AuSn2 [Pbca], (001) surface, 5.9 Å film by PBEsol -> work function 4.2 eV
Co2HfSi2 [I4/mmm], (100) surface, 7.4 Å film by LDA -> work function 4.8 eV
ClY [R-3m], 2D form, thickness of 2 layers by PBEsol -> work function 4.8 eV
CrFeSb2 [P-3m1], (10-10) facet, d_slab = 13.6 Å by PBEsol -> work function 4.6 eV
NbS2 [R-3m], sheet, 4 layers by PBE+D3(BJ) -> work function 5.4 eV
As [Cmce], 2D form, thickness of 3 layers by r²SCAN -> work function 4.3 eV; vs expt.: As (R-3m): work function = 3.75 eV (flagged relatively uncertain, photoemission)
MnTe2, slab cut parallel to the (001) plane, approximately 8 Å thick, with Sn on the outermost Mn sites by PBE -> work function 4.9 eV
CoGeNiSi [P21/m], (010) facet, d_slab = 6.5 Å by PBEsol -> work function 4.7 eV
SnTe4Zr, neutral Te vacancy defect (next to 2 Sn and 1 Zr) in a sheet, 36 atoms per supercell by PBEsol -> work function 5.2 eV
PdTe2 [Pa-3], (111) facet, d_slab = 7.6 Å by r²SCAN -> work function 4.9 eV
half-Heusler BiNiY, (110) facet, d_slab = 9.0 Å by PBEsol -> work function 3.6 eV
NbNiSi [F-43m], (110) facet, d_slab = 3.9 Å by LDA -> work function 4.6 eV